Compound; Symmetry; Case; Functional; ΔE for the lowest-energy Al↔K site swap [eV]
KAlSb4; Pnma; elements: Al and K; r2SCAN; 4.40